Simulation summary

crystal  space group  system  theory  remark  result
the aqueous cleavage of the Si-N bond of Si(NH2)3-NHSiH3 (a cluster model of silicon nitride) by HF  -  3 further explicit waters, etchant at 1 mol/L, associative path  DLPNO-CCSD(T)/CBS//B3LYP-D4 plus ωB97M-V/SMD solvation  this method missed its lab check  Gibbs energy of the product complex relative to the separated reactants (25 °C) -77.8 kJ/mol
hexagonal boron nitride  -  Cr substituting for B (CrB)  DD-RSH-CAM  this method missed its lab check on levels  zero phonon line (electron capture at charge +1) 4.84 eV; relaxation energy (electron capture at charge +1) 0.81 eV; mean phonon energy (electron capture at charge +1) 114 meV; lower bound on the Huang Rhys factor (electron capture at charge +1) 7.1; classical barrier to nonradiative capture (electron capture at charge +1) 5.03 eV; emission peak if radiative (electron capture at charge +1) 4.03 eV
m-phase HfO₂ (P21/c), La dopant at 6.25% of cation sites, O vacancies at 1.56% (charge-compensating) and 3.12% (uncompensated) of O sites  -  cell and ions relaxed to zero stress, single Hf₃₀La₂O₆₁ SQS cell  LDA  not checked against measurements  shortest edge of the pseudocubic cell 5.050 Å; middle edge of the pseudocubic cell 5.170 Å; longest edge of the pseudocubic cell 5.204 Å
gas-phase release of a singly charged fluorine cation from BF₂(OH₂)⁺ to form BF(OH₂)  -  -  ωB97M-V//ωB97X-D3(BJ)  not checked against measurements; a ligand is only loosely held, with no true bond  dissociation energy at 0 K 16.72 eV
tBuOH adsorbed on bare Cu(111)  -  non-dissociative adsorption, θ = 1.14 nm⁻²  r2SCAN+rVV10  -  shortest bond from adsorbate O to surface Cu 2.17 Å; largest change in C-O bond length on adsorption 0.028 Å
amorphous InGaZnO4  -  O atom (bonded to 1 In, 1 Ga and 1 Zn; 3.54 Å from the defect) at an O vacancy holding one H (charge +1; as H on metal; the missing O was bonded to 2 In and 1 Ga; nearest metals Ga at 1.8 Å, In at 2.2 Å, In at 3.0 Å, Ga at 3.7 Å and Ga at 3.7 Å)  r²SCAN  such values missed their lab check; a learned potential made the glass  quadrupole coupling C_Q of ¹⁷O 5.74 MHz; field-gradient asymmetry η 0.73
(100) germanium with a 2×1 dimer reconstruction and every dimer atom singly H-terminated  -  etch step (*Ge)2(*GeH)GeF + H2O(g) → (*Ge)2GeF(OH) + *GeH2 (H2O breaking the Ge-Ge dimer bond), in-plane cell area of 1.28 nm²  transition-state theory on HSE06-D3(BJ)//r2SCAN+rVV10 with a ωB97M-V cluster correction  r2SCAN+rVV10 missed its lab check on barriers  log10 of the rate of crossing the barrier in s⁻¹ (from the gas at 1 Torr, per free site, 25 °C) -11.7; log10 of the rate of crossing the barrier in s⁻¹ (from the gas at 1 Torr, per free site, 250 °C) -5.6; log10 of the rate of crossing the barrier in s⁻¹ (from the gas at 1 Torr, per free site, 600 °C) -2.3; log10 of the rate constant of crossing the barrier in s⁻¹ (from the adsorbed state, 25 °C) -7.2; log10 of the rate constant of crossing the barrier in s⁻¹ (from the adsorbed state, 250 °C) 0.8; log10 of the rate constant of crossing the barrier in s⁻¹ (from the adsorbed state, 600 °C) 5.1
a-Ta₂O₅ slab with 4.7 surface OH per nm²  -  MoF6 adsorbed, 1.27 nm² periodic slab, gas held at 10 Pa  transition-state theory on r2SCAN+rVV10  not checked against measurements; includes a surface proton's move; one patch of a glass that a learned potential made; the slab has a lower form  log10 of the equilibrium fractional coverage by the intact molecule, ignoring reactions (250 °C) 0.0
Si dangling-bond defect of the N_2O≡Si type near the interface of Si₂N₂O on Si(001)  -  3.4 Å into the amorphous Si2N2O from interface 2, total charge 0, reaction: Si-H + H′2 → Si-H′ + HH′  r2SCAN+rVV10  one path at one site in one model; not checked against measurements  forward barrier 2.31 eV; reverse barrier 2.31 eV; reaction energy (final less initial state) 0.00 eV
Si₀.₅Ge₀.₅(100)-(2×1) with one Cl on each dimer atom, after exchanging 4.9 Cl per nm² for F  -  removal of one surface atom as SiF4(g), cell area 1.23 nm²  HSE06//r2SCAN+rVV10  not checked against measurements; a rebuilt layer, which a real surface needn't reach; an upper bound; one random arrangement of the alloy  removal energy (at the easiest site found, with any ligands taken from the surface) 1.36 eV
methylated a-SiO₂ (SiOCH model) with 2.8 Si-CH₃ and 1.4 OH per nm²  -  reaction O-H* + Ru(acac)3 → O-Ru(acac)2* + Hacac (Ru(acac)3 = tris(acetylacetonato)ruthenium) at a full inhibitor layer of acetic acid (bound by AcOH + OH* → C2H3O2* + H2O; 0.7 per nm²), 1.45 nm² periodic slab, gas held at 10 Pa  transition-state theory on rev-vdW-DF2//r2SCAN+rVV10  not checked against measurements; crowded by its periodic images; one patch of a glass that a learned potential made; the slab may have a lower form; with estimated vibrations  Arrhenius activation energy of the reaction from the adsorbed state (250 °C) 2.35 eV; log10 of the rate constant of the reaction from the adsorbed state in s⁻¹ (250 °C) -12.1
near-interface V_O at Si(001)/SiO₂, interface model 2  -  1.4 Å into the amorphous SiO2 from interface 1, total charge +1, reaction: Si-H-Si → Si-Si + H on a nearby anion  HSE06  one path at one site in one model; not checked against measurements  forward barrier 2.00 eV; reverse barrier 1.57 eV; reaction energy (final less initial state) 0.43 eV
interstitial carbon just below the aluminum-terminated (001) surface of θ-phase CuAl₂  -  energetically most favourable site up to 2.15 Å into the slab, at 1.4 C atoms per square nanometre  rev-vdW-DF2  -  vibrational frequency of C in the fixed host (lowest of three modes) 442 cm⁻¹; vibrational frequency of C in the fixed host (middle of three modes) 492 cm⁻¹; vibrational frequency of C in the fixed host (highest of three modes) 605 cm⁻¹
amorphous In-Ga-O with In:Ga = 3:1  -  Ga atom (bonded to 5 O; to 4 O without the defect; 2.86 Å from the defect) at interstitial H (charge -1; as a hydroxyl; nearest metals In at 2.6 Å, In at 2.6 Å, In at 2.7 Å, Ga at 2.8 Å and Ga at 2.9 Å)  r²SCAN  such values missed their lab check; a learned potential made the glass; it may ionize in a larger cell; metals trap two of the electrons, and in HSE06 such forms are almost never as stable as charge +1  quadrupole coupling C_Q of ⁷¹Ga -13.8 MHz; field-gradient asymmetry η 0.28
VN  P-6m2  Ru on N's site, rich limits set by the pure elements or spontaneous vacancies, ignoring other compounds  r²SCAN  not checked against measurements  solution energy (V-rich, Ru from bulk Ru) 7.10 eV; solution energy (N-rich, Ru from bulk Ru) 9.81 eV
surface reaction Co(CO)(NO)_ads → Co(NO)_ads + CO_ads at the Co/Si-terminated (100) surface of CoSi  -  -  optB88-vdW//rev-vdW-DF2  the same calculation in rev-vdW-DF2 missed its lab check  activation barrier from the adsorbed reactant 0.40 eV
4H-SiC  P63mc  O on C's site next to interstitial H, in its lowest form at each charge  HSE06  the pair may not be bound; it may have changed its form; not checked against measurements  transition level above the valence band top at +2% biaxial strain in the (001) plane (+3/+1) 0.203 eV
Pd interstitial inside the layer of free-standing monolayer 2H-WSe₂  -  -  rev-vdW-DF2  -  most stable charge with Fermi level in mid gap 0.00 e
gas-phase dissociation MoOCl(OEt)⁺ → MoCl(OEt)⁺ + O  -  -  ωB97M-V//ωB97X-D3(BJ)  not checked against measurements  dissociation energy at 0 K 5.77 eV
β-Si₃N₄(0001) with NH₂ and NH coverages of 6.0 and 6.0 nm⁻²  -  band of the antisymmetric deformation of CH3 bonded to O (mixed with the antisymmetric deformation of CH3 bonded to C; 2 modes per cell) at the reacting site after the step N-H* + Hf(MeCp)2Me(OMe) → N-Hf(MeCp)2(OMe)* + CH4, simulation cell of 1.5 nm²  r2SCAN+rVV10  such values missed their lab check in r2SCAN+rVV10; the product may have lower forms  harmonic wavenumber of the band's lowest mode 1473 cm-1; harmonic wavenumber of the band's highest mode 1488 cm-1
single adatom of Ru on W(110) with one quarter of its top-layer sites taken by Bi  -  -  r2SCAN+rVV10  probably depends on the cell's size; the added element's arrangement is assumed  distance to the nearest W atom (at the easiest hop's saddle) 2.21 Å; height above the clean surface's outermost atom (at the easiest hop's saddle) 0.72 Å; Bader charge (at the easiest hop's saddle) -0.41 e; magnitude of its Hirshfeld spin moment (at the easiest hop's saddle) 0.00 μB
dissociative attachment of a free electron to an isolated LiCl molecule to form Li⁻ and Cl  -  -  CCSD(T)//ωB97X-D3(BJ)  not checked against measurements  thermochemical threshold energy at 0 K 4.17 eV
gas-phase reaction Mg(OtBu)2 + NH3 → Mg(NH2)(OtBu) + tBuOH  -  -  PBE0-D3(BJ)  not checked against measurements  reaction enthalpy at 298 K 58.1 kJ/mol; reaction entropy at 298 K and 1 bar 26 J/(mol K)
gaseous (tert-butylimido)tris(dimethylamido)tantalum (Ta(NtBu)(NMe2)3)  -  C atom (bonded to 3 H and N; one of 6 alike), single molecule in vacuum  r2SCAN+rVV10  -  shortest bond length C-H 1.09 Å; longest bond length C-H 1.10 Å; bond length C-N 1.45 Å